Calculated properties

atomic O on acac-precovered Ru(0001) (2.5 acac/nm²), 1.59 nm² cell, acac: acetylacetonate / rev-vdW-DF2 (remark: this method missed its lab check on clean surfaces; the clean surface's cell may differ in width) / change in E_ads with respect to the pristine surface (positive = less strongly bound): 0.07 eV
H2 adsorbed on Mo(110) precovered with 2.3 C6H6 per nm², 1.75 nm² cell / r²SCAN+rVV10//rev-vdW-DF2 (remark: the same calculation in rev-vdW-DF2 missed its lab check on clean surfaces; it may split as it lands; the clean surface's cell may differ in width) / change in E_ads with respect to the pristine surface (positive = less strongly bound): -0.03 eV